Simulation summary

NbRhAl2, (110)-oriented slab, thickness ≈ 8 Å, indices referred to the ordered cell, Ru substituted for the outermost Al
functional: r²SCAN
DOS within ~0.2 eV of EF: 0.792 states/eV per atom

Rh2Ni3(001) slab (Immm, No. 71), t_film = 19.2 Å
functional: r2SCAN+rVV10
DOS within ~0.2 eV of EF: 0.940 states/eV per atom
near-EF spin polarization: -60.69 %
maximum atom-resolved spin moment: 1.145 μB

La6GeTe5(010) slab (C2/m, No. 12), t_film = 20.2 Å
functional: HSE
DOS within ~0.2 eV of EF: 0.465 states/eV per atom

W8Mo(110) slab (I4/mmm, No. 139), t_film = 20.0 Å
functional: HSE
DOS within ~0.2 eV of EF: 0.431 states/eV per atom

UPt (Cmcm, No. 63)
functional: PBEsol+SOC
remark: doubtful
DOS within ~0.2 eV of EF: 2.437 states/eV per atom

CaAl4(100) slab (I4/mmm, No. 139), t_film = 10.7 Å
functional: PBEsol+D4
DOS within ~0.2 eV of EF: 0.323 states/eV per atom

CuInSn, (101) film, about 11 Å thick ({111} on the underlying cubic axes), with Pd for the outermost In
functional: GGA-PBEsol
remark: doubtful
DOS within ~0.2 eV of EF: 0.408 states/eV per atom

Ag6Cu(11-20) slab (R-3m, No. 166), t_film = 7.1 Å
functional: HSE
DOS within ~0.2 eV of EF: 0.242 states/eV per atom

dhcp FeH (P63/mmc)
functional: HSE
DOS within ~0.2 eV of EF: 0.183 states/eV per atom
near-EF spin polarization: -58.95 %
maximum atom-resolved spin moment: 2.877 μB

Ba3Pd2Ga2 (Immm), (100) surface, 4.3 Å film
functional: GGA-PBEsol
DOS within ~0.2 eV of EF: 0.819 states/eV per atom

HfTa5W6 (Immm), (001) surface, 20.5 Å film
functional: r2SCAN+SOC
DOS within ~0.2 eV of EF: 0.927 states/eV per atom

PrCrO4 (praseodymium chromate(V)) (I41/amd, No. 141), (100) face, t_film = 7.2 Å
functional: GGA-PBEsol
DOS within ~0.2 eV of EF: 1.287 states/eV per atom
near-EF spin polarization: 100 %
maximum atom-resolved spin moment: 1.788 μB